Calculated properties

crystal  symmetry  case  functional  remark  result
monoclinic ZrO2  P21/c  interstitial C, net spin 1 μB at charge -3 and 0 μB at charge -4, in a metastable form at charge -4  r2SCAN meta-GGA  one charge is never the lowest (negative U); the same atoms are lower as another defect  ΔQ (-3/-4) 5.06 amu^½ Å; ΔR_max between charge states -3 and -4 0.39 Å
β-Ga2O3  C2/m  K on Ga's site, on the Ga site with 6 O neighbours at a mean 2.00 Å, net spin 1 μB at charge -1 and 0 μB at charge -2  r2SCAN meta-GGA  one charge is never the lowest (negative U); such energies were too low in their lab check  vertical luminescence energy for conduction-band electron capture, initial defect charge -1 1.13 eV; vertical photoionization energy for electron emission from charge state -2 2.69 eV
0°-aligned CdBr2 van der Waals bilayer with no lateral offset (AbC AbC)  -  sites lettered from the bottom, anions in capitals  rev-vdW-DF2  not checked against measurements  wavenumber of the rigid-layer shear mode 13.4 cm^-1; interlayer breathing mode frequency in the rigid-layer approximation 25.7 cm^-1
amorphous Ga-Zn oxide (Ga:Zn = 5:1)  -  Ga atom (with a share of the trapped electrons; neighbours O at 1.85, 1.90 and 1.95 Å; nearest metal Ga at 2.39 Å; 1.49 Å from the defect) at an O vacancy (charge 0; the missing O was bonded to 3 Ga; nearest metals Ga at 1.5 Å, Ga at 1.6 Å, Ga at 2.8 Å, Ga at 3.1 Å and Ga at 3.7 Å)  HSE06 ΔSCF on r²SCAN geometries  not checked against measurements; a learned potential made the glass  ΔE_B(Ga 2p) with respect to the pristine-film Ga average -0.24 eV
HCOOH* → COOH* + H* on Pt(111)  -  -  optB88-vdW//rev-vdW-DF2  the same calculation in rev-vdW-DF2 missed its lab check  energy barrier for the surface reaction from the adsorbed initial state 0.75 eV; E_a,app (from the gas-phase reactant) 0.10 eV
Si0.5Ge0.5(100)-(2×1), with one Cl on each dimer atom  -  etch step Cl(g) → Cl (on its neighbour Si), with none of the surface's bonds parted (the first reaction of Cl• near the Si-Si back bond of (*Ge)(*GeCl)(*Si)SiCl), 1.22 nm² cell  RPBE//r²SCAN+rVV10  not checked against measurements; its electronic state is in doubt; one random arrangement of the alloy; without the halogen atom's spin-orbit coupling  reaction energy referenced to the separated reactants -0.97 eV
a-InGaZnO4 (6.9 OH/nm²)  -  band of the rock of CH3 bonded to Sn (the higher in wavenumber of 2 such; 3 modes per cell) at the reacting site before the step O-SnMe3* + H2O → O-SnMe2(OH)* + CH4 (earlier: SnMe4 binds at O-H and loses Me as CH4), 1.2 nm² cell  DFT (PBEsol)  such values missed their lab check in r2SCAN+rVV10; one small patch, and a learned potential made the glass  intensity-weighted mean harmonic frequency 773 cm^-1
bare alpha-Al2O3 (0001)  -  I atom (bonded to Ti, and to Al of the surface; I-Ti 3.14 Å, I-surface Al 2.61 Å; one of 2 alike) of intact adsorbed TiI4, coverage 0.73 per nm²  r²SCAN ΔSCF on r²SCAN+rVV10 geometries  its lab check passed, but had no case like this; partly dissociated, with a bond stretched by over 18%; at best metastable, as a reacted form is lower  I 3d5/2 binding energy (referenced to the vacuum level of the adsorbate-free surface, calibrated to one measured line) 624.47 eV
reaction Ir(cod)(Cp)* → Ir(cyclo[CCHCHCHCH])(cod)* + H* on Ir(211) precovered with 1.6 (Cp) per nm²  -  1.82 nm² cell, cod: 1,5-cyclooctadiene  rev-vdW-DF2  this method missed its lab check on clean surfaces' barriers; the barrier may be far too high, as the path may not begin at the reactant's lowest pose; any barrier to entering the layer is left out  E_a,app (from the gas-phase reactant) -2.21 eV
the reaction CH3OH* → CH2OH* + H* on Rh(111) precovered with 11.9 O per nm²  -  1.01 nm² cell  optB88-vdW//rev-vdW-DF2  not checked against measurements; the layer rearranges into a higher form than its reference, and a lower one may exist  reaction energy E_rxn, non-interacting separate adsorbates 0.88 eV
surface step AlH(CH3)2* + CuI* → AlH(CH3)2I* + Cu* on the Al/Cu-terminated (101) surface of θ-CuAl2  -  -  harmonic transition-state theory on optB88-vdW//rev-vdW-DF2  the same calculation in rev-vdW-DF2 missed its lab check on barriers; a bond is so stretched that an adsorbate may be little more than its pieces  log10 of the reverse rate coefficient in s⁻¹ per surface site at 300 °C, for unit coverages of the reacting species 7.7
AlH(CH3)2 adsorbed on Al-terminated RuAl(100) precovered with 2.5 Me-amd per nm²  -  1.61 nm² cell, Me-amd: N,N'-dimethylacetamidinate  optB88-vdW//rev-vdW-DF2  the same calculation in rev-vdW-DF2 missed its lab check on clean surfaces  E_ads (negative if bound) -1.79 eV